DFT results

crystal & symmetry & system & method & remark & result \\
\hline
single Zn atom inserted into the a-Si:H network at 10 at.% H & - & charge 0, mean over cells' lowest sites & r2SCAN & not checked against measurements; a learned potential made the glass; the glass settled further in some cells & formation energy in the Zn-rich limit (bulk Zn reference) -0.12 eV; insertion energy relative to an isolated Zn atom -1.60 eV \\
TaN & P-62m, hexagonal & P at a vacancy trap on the N sublattice, P next to 5 Ta and 2 N, including the vacancy's formation, P taken from PH3 with release of H2, removed N referred to the pure element & RPBE on rescaled r2SCAN geometries & not checked against measurements & heat of solution without zero-point correction 3.78 eV; energy of solution corrected for zero-point vibrations using r2SCAN frequencies 3.64 eV \\
NiSi2 & Fm-3m, cubic & Au interstitial (Au(i)) & optB86b-vdW on r2SCAN geometries & not checked against measurements; it pushes an atom of Si off its site & Au defect formation energy (reference: elemental bulk Au) 3.27 eV \\
IrO2 & P42/mnm, tetragonal & Au on the Ir site (Au(Ir)) & r2SCAN & not checked against measurements & heat of solution of gold (references: bulk Au and bulk Ir) 3.68 eV \\